crystal & space group & case & method & remark & result \\
\hline
NbMnRu2 & P4/mmm & - & PBEsol & - & DOS near E$_F$ (about ±0.4 eV) 0.656 states/eV per atom; spin polarization near the Fermi level 25.92 %; maximum local spin moment 3.296 Bohr magnetons \\
alpha-PbCl2-type manganese(II) fluoride & - & (010) facet, 10.5 Å thin film & MACE-MPA-0 (machine-learned potential) & not the ground state; doubtful: the cells may differ in a second way, such as a distortion that only some of them made, so their differences needn't come from the stated change & γ$_{surf}$ 0.09 J/m2 \\
trigonal ordered GaTe$_{0.625}$S$_{0.375}$ & #156 & Sb$_{\mathrm{S}}$ (site 2 of 3), 1 out of 9 & LDA & doubtful: it includes the strain energy of another functional's geometry & energy of substitution 1.31 eV \\
tetragonal Mg$_2$LaSi$_2$ & #139 & As$_{\mathrm{Si}}$, 10% As substitution & AM05 & - & DOS near E$_F$ (about ±0.4 eV) 0.420 states/eV per atom \\
rhombohedral Sc$_3$Rh$_4$Zn & #166 & - & r2SCAN+D3(BJ)-ATM & doubtful: the k-mesh, or the interpolation on it, may be too coarse & DOS near E$_F$ (about ±0.4 eV) 0.303 states/eV per atom \\
Ruddlesden-Popper Ba2ZrO4 & I4/mmm & Sr substituting for Zr, 1 in 5 & WC & doubtful: it includes the strain energy of another functional's geometry & energy of substitution 7.90 eV \\
monoclinic Hf$_2$Ni$_3$Cu$_4$ & #12 & - & HSE06 & - & calculated energy gap 0.00 eV \\
tetragonal BaPbCl$_4$ & #123 & (101) facet, 12.2 Å thin film & PBEsol & - & ionization energy 6.89 eV \\